{"compound": "O–Si(IV)–O pathway for silicon migration at the interface between (110) silicon and SiO₂ at a strain of +0.8% (model A, around site 8, 129° and 153° Si–O–Si angles)", "method": "r²SCAN (VASP, on a learned potential's structure)", "formation energy referenced to the atom in crystalline Si [eV]": 3.71, "energy after the jump minus energy before [eV]": 2.25}